With ωB97M-V//ωB97X-D3(BJ), we obtain for gaseous ZnMeF (name: fluoro(methyl)zinc) (remark: not checked against measurements) an adiabatic ionisation energy of 10.69 eV.

Calculations on gaseous FeCp(NH2) (name: amido(cyclopentadienyl)iron) with ωB97M-V//ωB97X-D3(BJ) (remark: not checked against measurements; a structure keeps a stray imaginary mode) yield an adiabatic ionisation energy of 7.50 eV.

Calculations on gaseous RuCl2Br (name: bromodichlororuthenium) with CCSD(T)//ωB97X-D3(BJ) (remark: not checked against measurements; a ground state's spin is unsure) yield an adiabatic ionisation energy of 9.37 eV.

With r2SCAN-D4//ωB97X-D3(BJ), we obtain for gaseous ZnEt(tBu) (name: (tert-butyl)(ethyl)zinc) (remark: not checked against measurements) an adiabatic ionisation energy of 7.28 eV.

Calculations on gaseous MoCl4(SMe2) (name: tetrachloro(dimethyl sulfide)molybdenum) with ωB97M-V//ωB97X-D3(BJ) (remark: not checked against measurements) yield an adiabatic ionisation energy of 8.40 eV.

With ωB97M-V//ωB97X-D3(BJ), we obtain for gaseous CH3CHCHCH2 (remark: not checked against measurements) an adiabatic ionisation energy of 7.32 eV.

With ωB97M-V//ωB97X-D3(BJ), we obtain for gaseous W(NH2)3 (name: triamidotungsten) (remark: not checked against measurements; a ground state's spin is unsure) an adiabatic ionisation energy of 6.24 eV.

Calculations on gaseous W(CO)(NO) (name: carbonyl(nitrosyl)tungsten) with B2GP-PLYP-D3(BJ)//ωB97X-D3(BJ) (remark: not checked against measurements; spin-contaminated; a ground state's spin is unsure) yield an adiabatic ionisation energy of 7.48 eV.